First-principles data

formula, symmetry, case, theory, remark, result
rutile phase of TiO2, -, "epitaxial (111) film with 50% of the strain needed to match WO2, C2/c symmetry", DFT-PBEsol, not checked against measurements, strain energy with respect to the stress-free structure 25.3 meV per formula unit; average in-plane normal stress (positive in tension) 4.8 GPa; in-plane epitaxial strain applied through basal lattice constant a (positive for tension) 3.23 %; in-plane strain εc imposed through lattice constant c (tensile > 0) -2.90 %
α-cristobalite SiO2(101) with 4.9 single silanols per nm², -, "C atom (in C12H31MoN4; bonded to N and 3 C; C-N 1.44 Å, C-C 1.54 Å) of the adsorbed product of the step O-H* + Mo(NtBu)2(NMe2)2 → O-Mo(NtBu)(NHtBu)(NMe2)2*, coverage 0.61 per nm²", r²SCAN ΔSCF on r²SCAN+rVV10 geometries, not checked against measurements; the product may have lower forms, core-level C 1s binding-energy shift (relative to C bonded to N and 3 C in gaseous Mo(NtBu)2(NMe2)2) 1.02 eV; initial-state part of the C 1s shift (relative to C bonded to N and 3 C in gaseous Mo(NtBu)2(NMe2)2) 1.53 eV; final-state (screening) part of the C 1s shift (relative to C bonded to N and 3 C in gaseous Mo(NtBu)2(NMe2)2) -0.51 eV
clean Co(0001), -, "reaction MoCl5 → MoCl4* + Cl* at a full inhibitor layer of 3-hexyne (bound by hexyne → C6H9* + ½ H2; 3.4 per nm²), less one molecule per cell,, A = 1.47 nm², P = 10 Pa", transition-state theory on optB88-vdW//r²SCAN+rVV10, not checked against measurements; no saddle was found; the products lie above the transition state; with estimated vibrations, "lg(rf / s⁻¹) per site, reverse reaction excluded, T = 400 °C 4.1"
a-In-Zn-O (cation ratio In:Zn = 1:3), -, "In atom (bonded to 6 O; to 5 O without the defect; 2.48 Å from the defect) at interstitial H (charge +1; as a hydroxyl; nearest metals Zn at 2.3 Å, In at 2.5 Å, Zn at 2.7 Å, Zn at 2.7 Å and Zn at 2.8 Å)", DFT (r2SCAN), "such values missed their lab check, which had only other elements; a learned potential made the glass; includes a lasting rearrangement of the glass", ¹¹⁵In C_Q -254 MHz; asymmetry parameter of the nuclear quadrupole interaction 0.58
w-GaN:Gd with Gd at 25% of cation sites, -, "no applied stress, one quasirandom Ga36Gd12N48 supercell, single-domain homogeneous reversal by way of the h-BN-type structure", DFT (LDA), the same calculation in r2SCAN+rVV10 missed its lab check; real films switch at far lower fields, "intrinsic Ec from the steepest slope of the path (forward) 28.2 MV/cm; homogeneous-switching coercive field from the path's steepest slope, backward 26.6 MV/cm"
"Be-doped Al0.67Sc0.33N in the planar-constrained layered hexagonal phase (12.5% cation substitution, compensating vacancies at 4.17% of N sites)", -, "zero external stress, random alloy modelled by one Al26Sc16Be6N46 SQS", HSE06 on r²SCAN+rVV10 geometries, this method missed its lab check, calculated energy band gap (counting any defect levels) 1.60 eV
elementary step CHC(O)CF(O)O* + * → CHCO* + OCFO* on Cu(111), -, -, r²SCAN+rVV10//rev-vdW-DF2, the same calculation in rev-vdW-DF2 missed its lab check, reaction barrier measured from the adsorbed reactant 0.51 eV
amorphous In-Ga-Zn oxide (In:Ga:Zn = 1:3:2), -, "H atom (of a hydroxyl; nearest O at 0.995 and 1.63 Å; its O has Ga at 1.90 Å (which has 4 O), Ga at 1.96 Å (4 O)) at an O vacancy holding two H (charge +2; as one H on metal and a hydroxyl; the missing O was bonded to 2 In and 1 Ga; nearest metals Ga at 1.9 Å, In at 2.1 Å, In at 2.2 Å, Ga at 3.2 Å and Ga at 3.2 Å)", DFT (r2SCAN), "such values missed their lab check, which had only other elements; a learned potential made the glass", NQCC C_Q for ²H 0.202 MHz; asymmetry parameter of the nuclear quadrupole interaction 0.10
Ru, "P63/mmc, #194", Ru-site Mg at the energy barrier top for 1/3[1-100] shear on (0001), DFT (r2SCAN), not checked against measurements; the reference site may not be converged, "E_seg at the site nearest the fault plane, negative for binding -0.698 eV; change in fault energy per 1% of sites, estimated for a dilute random solid solution -26.9 mJ/m²"
gas-phase dissociation MoO2(Me-amd) → MoO2 + Me-amd, -, "Me-amd: N,N'-dimethylacetamidinato", B2GP-PLYP-D3(BJ)//ωB97X-D3(BJ), not checked against measurements, "bond strength (BDE, 0 K) 5.29 eV"
a-Si3N4 with 4.3 NH2/nm² and 4.3 NH/nm², -, "reaction RuO4 → RuO4* (in which the surface's Si-N bond parts) at a full inhibitor layer of hexafluoroacetylacetone (enol) (bound by Hhfac + NH2* → C5HO2F6* + NH3; 1.7 per nm²), lateral cell area: 1.16 nm²", r²SCAN+rVV10, "not checked against measurements; a structure isn't fully relaxed; from a constrained structure, not a true saddle; its edge-sharing tetrahedra may be unusually reactive; one patch of a glass that a learned potential made; the slab has a lower form", "saddle-point energy relative to the isolated reactants 2.38 eV; transition-state energy relative to the adsorbed state 2.87 eV; change in transition-state energy due to the inhibitor (inhibited − uninhibited, most favorable site on each) 1.98 eV"
amorphous InGaZnO4, -, "O atom (bonded to 1 In and 2 Ga; 3.11 Å from the defect) at an O vacancy holding one H (charge +1; as H on metal; the missing O was bonded to 1 In, 1 Ga and 1 Zn; nearest metals Ga at 2.0 Å, In at 2.3 Å, Zn at 2.5 Å, Ga at 2.8 Å and Ga at 3.2 Å)", DFT (r2SCAN), such values missed their lab check; a learned potential made the glass, nuclear quadrupole coupling constant C_Q of ¹⁷O 3.51 MHz; asymmetry parameter of the nuclear quadrupole interaction 0.37
(100)-oriented Si slab with a 2×1 reconstruction and every dimer atom singly terminated by Br, -, "one impact of a neutral 35 eV Ar atom, incident along the normal, aimed at a point 0.1 Å from the middle of the widest gap between the top atoms, on a line that passes 1.90 Å from Si 1.2 Å below the top and 0.15 Å from Si 2.5 Å below the top, slab at 0 K, at the moment of the greatest force on the projectile", r²SCAN+rVV10 on r²SCAN geometries, "not checked against measurements; one trajectory, not a mean", potential energy relative to the slab at rest and the projectile at infinity 17.88 eV
monoclinic HfO2, P21/c, "interstitial Fe, charge +3, spin 3/2, about Ci symmetry, nucleus: Hf with 7 O at 2.02 to 2.24 Å and 1 Fe at 2.59 Å, 2.59 Å from the atom with the most spin, mean of 2 alike", r²SCAN on HSE06 geometries, -, atomic spin population (Voronoi partitioning) -0.009 electrons
HfOsSi, "Ima2, #46", "r2SCAN cell and atomic positions, with b > a > c", PBEsol + Boltzmann transport with a constant mean free path, not checked against measurements, "three-axis-averaged transverse orbital Δρ/ρ(0) at Bℓ = 100 T nm (ℓ the mean free path) 1.8 %; three-axis-averaged transverse orbital Δρ/ρ(0) at Bℓ = 1000 T nm (ℓ the mean free path) 42 %; orbital magnetoresistance with field parallel to current (average of three axes, B times mean free path = 100 T nm) 0.45 %; orbital magnetoresistance with field parallel to current (average of three axes, B times mean free path = 1000 T nm) 9.9 %"
Cl at the Rh Σ11 (113) symmetric tilt GB with [1-10] tilt axis (fcc), -, solute coverage of one atom per 0.84 nm², DFT-PBEsol, only its sign in r2SCAN was checked against measurements, "Rice-Wang strengthening energy per solute atom (positive = strengthening, negative = embrittling), solute left at its as-cleaved site -3.94 eV"
"Al-terminated CsCl-type NiAl(111) with 7.8 O atoms per nm², deposited at random and annealed", -, "averaged over 2 configurations, surface cell area 128 Å²", r²SCAN + Boltzmann transport, this method missed its lab check on pure metals, "1 − p, with p the Fuchs specularity parameter (0 for specular reflection) 0.917; thickness-normalised excess resistivity Δρ·d for one surface of a thick film 14.48 μΩ cm nm"
polar Pca2₁ ZrO2 containing Mg on 3.12% of cation sites together with compensating O-site vacancies on 1.56% of O sites, -, "-2% biaxially strained (111) film, disorder represented by a single Zr31MgO63 SQS, concerted polarization flip along the tetragonal pathway", DFT-PBEsol, not checked against measurements, "energy offset of the reversed-polarization state from the starting state, without dopant migration 9.4 meV per formula unit; Ps = ΔP/2 along the c axis 52.9 μC/cm2"
the reaction MoCl4(g) + 2/3 Al(CH3)3(g) → Mo(s) + 2/3 AlCl3(g) + 2 CH3Cl(g), -, -, ωB97M(2) with measured sublimation enthalpies, the same calculation in ωB97M-V missed its lab check, reaction enthalpy at 298 K -1.79 eV
aqueous cleavage of the Si-O bond of SiF3-OSO2OH (a cluster model of SiO2 in sulfuric acid) by HF2⁻, -, "associative pathway, 3 additional explicit waters, etchant concentration 1 mol/L", ωB97M-V/SMD//B3LYP-D4, "this method missed its lab check; no saddle was found, so a constrained structure stands in for it", electronic energy of the first transition state (Si-F bond formation) relative to the separated reactants -124.3 kJ/mol
wurtzite Al0.75Sc0.25N with Mg on 8.33% of the cation sites and Zr on 8.33% of the cation sites, -, "stress-free, one quasi-random Al28Sc12Zr4Mg4N48 cell", r²SCAN+rVV10, -, longitudinal acoustic velocity along c (open circuit) 8.37 km s⁻¹
pristine AlN(10-10), -, "surface Al atom (bonded to 3 N, and to F of the adsorbate; 0.1 Å above the adsorbate-free surface's top heavy atom; Al-N 1.88 to 1.92 Å, Al-adsorbate F 1.68 Å; one of 2 alike) beside reacted SF6 (split into F3S (on N) and 3 × F (on Al)), at a coverage of 1.08/nm²", r²SCAN ΔSCF on r²SCAN+rVV10 geometries, "its lab check passed, but had no case like this; its calibration, in a metal, may not carry over; other products may be lower", "Al 2p3/2 binding energy (referenced to the vacuum level of the adsorbate-free surface, calibrated to one measured line) 78.38 eV"
the gas-phase dissociative electron attachment e⁻ + PFCl2 → PFCl⁻ + Cl, -, -, ωB97M-V//ωB97X-D3(BJ), not checked against measurements, reaction threshold energy from thermochemistry at 0 K 2.31 eV
amorphous In2O3, -, "O atom (of a hydroxyl; neighbours In at 2.18 Å (which has 5 O), In at 2.20 Å (6 O), In at 2.25 Å (5 O); H at 0.972 Å; 0.97 Å from the defect) at interstitial H (charge +1; as a hydroxyl; nearest metals In at 2.6 Å, In at 2.6 Å, In at 2.7 Å, In at 3.1 Å and In at 3.3 Å), 1 eV line broadening, absolute energy scale set by the measured peak of ZnO", LAK with a full core hole on r²SCAN geometries, not checked against measurements; a learned potential made the glass, "oxygen K-edge photoabsorption cross section at peak 1 of 4 1.49 Mb; σ_peak (O K-edge, 2nd of 4 peaks) 0.92 Mb; peak absorption cross section σ_peak at the oxygen K edge (3rd peak out of 4) 0.91 Mb; peak absorption cross section σ_peak at the oxygen K edge (4th peak out of 4) 0.36 Mb"
"layered hexagonal ZnO doped with 66.7 cat% Mg, held flat", -, "pinned to the wurtzite polymorph's (0001) surface mesh, biaxial in-plane strain of +2%, cation disorder from a single Mg32Zn16O48 SQS", r²SCAN+rVV10, -, Mg effective coordination number 4.4; average first-shell bond length of Mg 1.969 Å; Zn effective coordination number 4.0; average first-shell bond length of Zn 1.965 Å; O effective coordination number 4.2; average first-shell bond length of O 1.969 Å
atomic H adsorbed on Ni/Si-terminated NiSi(111) precovered with 1.9 acac per nm², -, "1.54 nm² cell, acac: acetylacetonate", rev-vdW-DF2, -, minimum bond length from adsorbed-species hydrogen to surface silicon 1.51 Å
"(0001)-oriented wurtzite-phase ZnO, surface-hydroxylated to 5.6 bridging OH groups/nm²", -, "surface Zn atom (bonded to 4 O; 1.2 Å below the adsorbate-free surface's top heavy atom; one of 3 alike) beside the adsorbed product of the step O-H* + GaMe3 → O-GaMe2* + CH4, at a coverage of 0.92/nm²", r²SCAN ΔSCF on r²SCAN+rVV10 geometries, "its lab check passed, but had no case like this; the slab has an unscreened polarization field; the slab's own field lowers the top's lines by roughly 0.2 eV against the substrate's; the product may have lower forms", ΔBE(Zn 2p3/2) vs. the substrate peak 0.59 eV; Zn 2p3/2 initial-state shift vs. the substrate line 0.36 eV
O vacancy next to 2 N incorporated in place of 2 O near the interface of an amorphous SiO2 film on amorphous InGaZnO4 in model 2, -, "0.5 Å deep in a-InGaZnO4, measured from interface 1", hybrid DFT (HSE06), one site in one model; this method missed its lab check, "isotropic HFCC (14N) of the atom with the largest spin population, charge state +1 29.1 MHz"
BP, "F-43m, #216", "coherent (111) twin boundary, ortho-twin, one boundary per 34 Å", DFT (r2SCAN), not checked against measurements; a shift away from the gap comes only from the repetition, calculated decrease in band gap -0.032 eV; valence-band offset relative to the perfect crystal (positive when the edge is higher) 0.024 eV; conduction band offset relative to the perfect crystal (positive upward) 0.057 eV
unpassivated Ge(111)-2×2 surface with germanium adatoms, -, "reaction SiH2Cl2(g) → SiHCl2* + H* (dissociative adsorption; SiHCl2 goes to the Ge rest atom and H to the Ge adatom) at an adatom and the nearest rest atom (bare Ge and bare Ge), 1.66 nm² slab cell", transition-state theory on rev-vdW-DF2//r²SCAN+rVV10, r2SCAN+rVV10 missed its lab check on barriers, "log10(rate/s⁻¹) per free site from the gas at 1 Torr, 300 °C -2.1; log10(rate/s⁻¹) per free site from the gas at 1 Torr, 400 °C -1.6; log10(rate/s⁻¹) per free site from the gas at 1 Torr, 500 °C -1.2; log10[k(300 °C)/s⁻¹], starting from the adsorbed state 5.8; log10[k(400 °C)/s⁻¹], starting from the adsorbed state 6.6; log10[k(500 °C)/s⁻¹], starting from the adsorbed state 7.2"
"loss of one H atom from adsorbed CHNH2 to the surface, forming CHNH* and H*, on Si-terminated WSi2(112) in the tetragonal phase", -, -, rev-vdW-DF2, not checked against measurements; the surface itself rearranges, "reaction energy E_rxn, non-interacting separate adsorbates -0.33 eV"
Mo3Si, Pm-3n, "free-standing 0.46 nm thick (111) film, 7 atomic layers, both faces Si-terminated, 300 K, current along [10-1]", RPBE on rescaled r²SCAN geometries, not checked against measurements, ballistic conductance normalised to width 1.78 G₀/nm; area-normalized ballistic conductance 0.299 ×10¹⁵ S/m²; ballistic conductance per unit area relative to bulk 0.392; σ/σ_bulk (same constant τ) 0.101